formula	symmetry	case	functional	remark	result	experiment
YSc₂N₃	P4/nmm, tetragonal	(100)-oriented surface, slab thickness = 6.5 Å	HSE	-	theoretical lowest direct bandgap 1.803 eV	-
AgIn₂SbTe₂	Cmc2₁, orthorhombic	(100)-oriented surface, slab thickness = 13.7 Å	HISS	-	theoretical lowest direct bandgap 1.071 eV	-
Y₂NiAs₂	P6₃/mmc, hexagonal	(112̄0)-oriented surface, slab thickness = 6.1 Å	HSE	-	electron affinity (EA) 3.54 eV	-
Nb₁₃W₃	Amm2, orthorhombic	neutral vacancy on the niobium sublattice (site 2 of 7), supercell of 32 atoms	r²SCAN	-	mean outward NN displacement Δr around the defect -0.105 Å; largest displacement of a host atom 0.132 Å	-
Ba₂Sc₂Au₂Te₅Se	Pm, monoclinic	-	r²SCAN	-	E_form -1.37 eV per atom	-
IrPtSi	P4/nmm, tetragonal	-	r²SCAN	-	electronic density of states near the Fermi level (within about 0.4 eV) 0.443 states/eV per atom	-
TaMoReS₆	Cm, monoclinic	2D sheet, thickness 1 layer	BEEF-vdW	-	cleavage energy Ecl 0.25 J/m²	-
BaTe	Pm-3m	-	DD-r2SCANH	-	theoretical largest eigenvalue gap in the neighborhood of the Fermi level 1.852 eV; theoretical energy gap between occupied and unoccupied states 1.852 eV	-
In₄Al₃Sb₇	Imm2, orthorhombic	neutral vacancy on the indium sublattice (site 1 of 2), 28-atom cell, μi = μi(pure element)	r2SCAN+D3(BJ)-ATM	doubtful	formation enthalpy 2.99 eV	-
NaF3	R-3m	(11-20) surface, 5.6 Å film	r²SCAN	-	electron affinity (EA) 5.81 eV	-
YB₆	Pm3̄m, cubic	(110)-oriented surface, slab thickness = 11.5 Å	HSE	doubtful: it includes the strain energy of another functional's geometry	surface energy per unit area 2.94 J/m²	-
TaNi3	Pm-3n	Fe substituting for Ni, 1 in 24	MACE-MPA-0 (machine-learned potential)	-	substitution energy E_sub 0.78 eV	-
Ta₂CrRu	Fm3̄m, cubic	neutral ruthenium-on-tantalum antisite, 32-atom cell, μi = μi(pure element)	r²SCAN	-	formation enthalpy 1.79 eV	-
Ba₃SrCa₂Pd₃Ag₃	C2, monoclinic	-	PET-OMat-S (machine-learned potential)	-	bulk modulus B0 29 GPa	-
W₂Ir₃RhAl₂	I4mm, tetragonal	-	r²SCAN	-	mean atomic volume 14.1 A^3/atom	-
Sc₄FeGa	-	thin film exposing the (010) face, thickness t ≈ 12 Å (ordered-cell indices), Ti substitution at the outermost Sc sites	HSE	-	theoretical band gap 0.00 eV	-
Sc2S2Te	Immm	(010) surface, 12.6 Å film	HSE	-	average nearest-neighbour interatomic distance 2.584 Å; film thickness (nucleus to nucleus) 11.33 Å; minimum interatomic distance 2.445 Å	-
Fe5GaAl2	I4/mmm	neutral Ga vacancy, 32-atom cell	GGA-PBEsol	-	electronic density of states near the Fermi level (within about 0.4 eV) 1.021 states/eV per atom; spin polarization P close to the Fermi level -22.63 %; net μ_spin per cell 23.52 Bohr magnetons; maximum local spin moment 2.353 Bohr magnetons	-
NbMnCoGa	F4̄3m, cubic	(110)-oriented surface, slab thickness = 10.4 Å	LDA	-	electronic density of states near the Fermi level (within about 0.2 eV) 0.748 states/eV per atom; spin polarization P close to the Fermi level -26.87 %; maximum local spin moment 3.082 Bohr magnetons	-
TaMnPt₂	I4/mmm, tetragonal	(100)-oriented surface, slab thickness = 5.8 Å	LDA	-	electron work function 4.99 eV	-
AgSbS₂	P4mm, tetragonal	-	GGA-PBEsol	-	E_form -0.17 eV per atom	AgSbS2 (phase not stated): formation enthalpy -103 kJ/mol (298 K, EMF)
Ba₂TiTaO₆	Fm3̄m, cubic	neutral tantalum-on-titanium antisite, supercell of 40 atoms	HSE	doubtful	electronic density of states near the Fermi level (within about 0.4 eV) 0.194 states/eV per atom	-
Ti₃MoGa₂	P4/mmm, tetragonal	(110)-oriented surface, slab thickness = 11.3 Å	r²SCAN	-	average nearest-neighbour interatomic distance 2.687 Å; film thickness (nucleus to nucleus) 9.473 Å; minimum interatomic distance 2.639 Å	-
Ga₂Al₆As₅Sb₃	Cm, monoclinic	neutral vacancy on the gallium sublattice (next to 2 As and 2 Sb), 32-atom cell, μi = μi(pure element)	PET-OMat-S (machine-learned potential)	-	formation enthalpy 2.57 eV	-
LaAu₂Ag₂	I4/mmm, tetragonal	-	GGA-PBEsol	-	softest optical mode frequency at q = 0 (negative if unstable) 67.12 cm⁻¹	-
Pb₄SSeTe₂	P4mm, tetragonal	-	PET-OMat-S (machine-learned potential)	-	mean atomic volume 32.2 A^3/atom	-
PtCu₂Al₂	P3m1, trigonal	(112̄0)-oriented surface, slab thickness = 4.1 Å	GGA-PBEsol	-	surface energy per unit area 1.50 J/m²	-
Sr2PdO4	Pbam	(010) surface, 9.8 Å film	HSE	-	theoretical lowest direct bandgap 2.364 eV	-
cubic WO₃	-	iridium at the tungsten position, substituted fraction x = 1/8	r²SCAN	doubtful: the moment doesn't fit the electron count, so bands are partly filled on this k-mesh	net μ_spin per cell 2.333 Bohr magnetons; maximum local spin moment 0.875 Bohr magnetons	-
CoAuIn3	P3m1	(11-20) surface, 9.0 Å film	HSE	doubtful: it includes the strain energy of another functional's geometry	surface energy per unit area 0.89 J/m²	-
Ca₂InBi₅	I4/mmm, tetragonal	neutral indium self-interstitial, supercell of 32 atoms	GGA-PBEsol	-	electronic density of states near the Fermi level (within about 0.4 eV) 0.476 states/eV per atom	-
ordered Sc₀.₆₂₅In₀.₃₇₅N	Fmm2, orthorhombic	neutral vacancy on the nitrogen sublattice (site 2 of 4), 32-atom cell, μi = μi(pure element)	HSE	doubtful: it includes the strain energy of another functional's geometry	formation enthalpy 3.42 eV	-